DFT results

Formula	Case	Theory	Remark	Soft phonon frequency for polarization along a [1/cm]	Wavenumber of the soft transverse optical phonon polarised along b [1/cm]	c-axis soft-mode frequency [1/cm]	Relative contribution of the soft mode to the lattice dielectric constant along a	Δε_soft/ε_ion along b	Proportion of the ionic dielectric response along c arising from the soft phonon
Ruddlesden-Popper Sr2TiO4	(001) film at -2% biaxial strain, space group I4/mmm, the ideal Ruddlesden-Popper cell's axes a ≤ b	GGA-PBEsol	the same calculation in r2SCAN+rVV10 missed its lab check; r2SCAN+rVV10 missed a lab check of how strain shifts anatase's soft mode	165	165	210	0.46	0.46	0.36